Computed values

compound	system	theory	remark	energy relative to the polar Pca21 film [meV per formula unit]
antipolar orthorhombic (Pbca) Hf0.5Zr0.5O2 with Sc on 6.25% of the cation sites and compensating vacancies on 1.56% of the O sites	clamped to the polar phase's (111) plane at -2% biaxial strain, in its own lowest orientation, one quasi-random Hf15Zr15Sc2O63 cell	r²SCAN	not checked against measurements	-14.9
polar orthorhombic (Pca21) Hf0.5Zr0.5O2 with Y on 6.25% of the cation sites and compensating vacancies on 1.56% of the O sites	on a (111) polar-phase template at -1% epitaxial strain, in its own energetically favored orientation, one Hf15Zr15Y2O63 quasirandom configuration	PBEsol	not checked against measurements	-0.2
antipolar o-HfO2 (Pbca)	coherent with the (001) plane of the polar phase at +1% biaxial strain, in its own most stable orientation	PBEsol	not checked against measurements	-19.3
antipolar orthorhombic (Pbca) HfO2 with Mg on 3.12% of the cation sites and compensating vacancies on 1.56% of the O sites	clamped to the polar phase's (001) plane at -2% biaxial strain, in its own lowest orientation, one quasi-random Hf31MgO63 cell	r2SCAN+rVV10	not checked against measurements	-48.6
Mg:ZrO2 in the antipolar Pbca phase, 3.12 cation% Mg, with compensating V_O on 1.56% of O sites	on a (111) polar-phase template at 0% epitaxial strain, in its own energetically favored orientation, one Zr31MgO63 quasirandom configuration	PBEsol	not checked against measurements	-7.1
polar orthorhombic (Pca21) HfO2 with Ca on 3.12% of the cation sites and compensating vacancies on 1.56% of the O sites	on a (111) polar-phase template at -1% epitaxial strain, in its own energetically favored orientation, one Hf31CaO63 quasirandom configuration	r2SCAN+rVV10	not checked against measurements	0.0
antipolar o-ZrO2 (Pbca)	coherent with the (001) plane of the polar phase at +1% biaxial strain, in its own most stable orientation	r2SCAN+rVV10	not checked against measurements	-15.9
o-HfO2 (Pca2₁, polar) with 3.12% of O sites vacant and uncompensated	sharing the in-plane lattice of the polar phase's (111) film at -2% biaxial strain, in the orientation where its own energy is lowest, Hf32O62 computational cell	LDA	not checked against measurements	-0.1